HSE06@PBE predicts that a sheet of SnS2 (tin sulfide) has an E_vac − E_CBM of 4.84 eV.
r²SCAN+D3(BJ) predicts that CuPt-type In0.5Ga0.5As has a volume per atom of 25.3 Å³ per atom.